1. ordered Be$_2$Zr$_{0.5}$Ti$_{0.5}$ (Immm), -1% biaxial strain in the (001) plane: r2SCAN meta-GGA cell volume per atom 12.3 A^3/atom
2. RbBiSTe (R3m): DD-PBE0 theoretical energy band gap 2.00 eV
3. TeO$_2$F$_2$ (Pmm2), on the lattice of WO2F2: HSE06 hybrid DFT theoretical energy band gap 1.05 eV
4. Ca2ThTeS3 (Amm2): r2SCAN meta-GGA mean electronic dielectric constant ε$_∞$ 5.340, direction-averaged n(0) 2.311